We ran PET-OMat-S (machine-learned potential) on orthorhombic calcium vanadium oxide (Ca<sub>3</sub>VO<sub>4</sub>) (No. 65) (remark: not the ground state) and found that its V/N is 13.2 Å3/atom.
We ran AM05 on monoclinic NbCu intermetallic (No. 10) and found that its calculated E<sub>g</sub> is 0.00 eV.